compound & space group & system & functional & remark & result \\
\hline
CdZn₃Se₄ & No. 160 & -1.2% (112̄0) biaxial strain & DFT (PBEsol) & - & elastic strain energy 2.315 meV atom⁻¹; half-trace of the in-plane stress tensor (compression negative) -1.306 GPa \\
BaYF₅ & No. 123 & -1.5% (001) biaxial strain & SevenNet-l3i5 (machine-learned potential) & - & elastic strain energy 4.035 meV atom⁻¹; half-trace of the in-plane stress tensor (compression negative) -3.003 GPa \\
CaScCu₂Pb₂ & No. 164 & +1.5% (0001) biaxial strain & SevenNet-0 (machine-learned potential) & - & elastic strain energy 3.733 meV atom⁻¹; half-trace of the in-plane stress tensor (compression negative) 1.721 GPa \\
Ra₂YMoO₆ & No. 225 & +0.75% (001) biaxial strain & PET-MAD-S 1.6 (machine-learned potential) & - & elastic strain energy 1.183 meV atom⁻¹; half-trace of the in-plane stress tensor (compression negative) 1.726 GPa \\
greenockite (cadmium sulfide) & - & -2% uniaxial deformation along [0001] & DFT (PBEsol) & - & elastic strain energy 1.972 meV atom⁻¹; axial stress under uniaxial loading (tensile positive) -1.263 GPa \\
Ga4As2BiP & I-4 & +1.6% biaxial strain in the (110) plane, other dimensions held & PET-OMat-S (machine-learned potential) & - & elastic strain energy 5.280 meV atom⁻¹; half-trace of the in-plane stress tensor (compression negative) 1.999 GPa \\
B3N2P & I-4m2 & +0.75% biaxial strain in the (110) plane & GFN1-xTB (tight binding) & - & elastic strain energy 1.563 meV atom⁻¹; half-trace of the in-plane stress tensor (compression negative) 4.245 GPa \\
In₂Al₂PAs₃ & No. 115 & +2% biaxial (110) strain at constant perpendicular cell length & DFT (r2SCAN) & - & elastic strain energy 9.219 meV atom⁻¹; half-trace of the in-plane stress tensor (compression negative) 2.842 GPa \\
In2Al2NP3 & Amm2 & -3% biaxial strain in the (001) plane & MACE-MPA-0+D3(BJ) (machine-learned potential) & - & elastic strain energy 9.714 meV atom⁻¹; half-trace of the in-plane stress tensor (compression negative) -2.655 GPa \\
CdAl₄As₄S & No. 160 & +1.5% biaxial (0001) strain at constant perpendicular cell length & PET-MAD-S 1.6 (machine-learned potential) & - & elastic strain energy 5.091 meV atom⁻¹; half-trace of the in-plane stress tensor (compression negative) 2.264 GPa \\
Sn₇Se₂Te₅ & No. 12 & under +1.5% shear between [100] and [010] & DFT (PBEsol) & - & elastic strain energy 1.165 meV atom⁻¹; shear stress 0.839 GPa \\
2H-tungsten diselenide & - & under +4.5% shear between [112̄0] and [0001] & GFN1-xTB (tight binding) & doubtful: it relaxed to a cell whose proportions differ from the given one's by over 8% & elastic strain energy 1.882 meV atom⁻¹; shear stress 0.661 GPa \\
BaPbBO₃Br & No. 143 & +2.4% (0001) biaxial strain & DFT (r2SCAN) & - & elastic strain energy 6.632 meV atom⁻¹; half-trace of the in-plane stress tensor (compression negative) 1.900 GPa \\
Ge₂N₂O & No. 36 & +1% uniaxial deformation along [010] & BEEF-vdW & - & elastic strain energy 0.541 meV atom⁻¹; axial stress under uniaxial loading (tensile positive) 1.415 GPa \\
Li2O & Pnma & -0.8% uniaxial strain along [100] & rigid-ion Morse (force field) & - & elastic strain energy 0.228 meV atom⁻¹; axial stress under uniaxial loading (tensile positive) -1.169 GPa \\
Ge₅Si₃ & No. 8 & +2% biaxial (010) strain at constant perpendicular cell length & DFT (LDA) & - & elastic strain energy 10.29 meV atom⁻¹; half-trace of the in-plane stress tensor (compression negative) 3.727 GPa \\